## Mo2 Nb3 Ru1 in No. 123
r²SCAN results
DOS near E_F (about ±0.4 eV): 0.593 states/eV per atom
maximum phonon frequency at Γ (simulation cell): 265.0 1/cm